Simulation summary

When WV (Fd-3m, No. 227) is calculated with r2SCAN+SOC, the density of states within about 0.2 eV of the Fermi energy is 0.924 states/eV per atom and the Fermi-surface average of v_F is 4.901 10⁵ m/s.
When GaNbZrC (P6_3mc, No. 186) is calculated with HSE06, the density of states within about 0.2 eV of the Fermi energy is 0.237 states/eV per atom.
When Hf2NSe (R3m, No. 160) is calculated with optB88-vdW, the density of states within about 0.2 eV of the Fermi energy is 0.587 states/eV per atom and the Fermi-surface average of v_F is 4.496 10⁵ m/s.
We ran LDA on CaSrNCl (R-3m, No. 166) and found that its mean electronic dielectric constant ε_∞ is 4.824, its long-wavelength index of refraction (isotropic average) is 2.196 and its double refraction (n_e − n_o) is -0.103.